InGaZnO4 in the amorphous state, O atom (bonded to 2 Ga and 2 Zn; 4.00 Å from the defect) at interstitial H (charge -1; as H on metal; nearest metals In at 1.8 Å, In at 1.8 Å, Ga at 2.7 Å, Ga at 3.1 Å and In at 3.2 Å) | DFT-r2SCAN (remark: not checked against measurements; a learned potential made the glass; usually not the lowest form at this charge; without the cell's charged background, about 0.2 eV higher per unit of positive charge; with the core hole its sign may differ) | initial-state O 1s binding-energy shift (relative to its element's mean in the defect-free film) 0.70 eV | initial-state O 1s binding-energy shift (relative to the same atom without the defect) 0.00 eV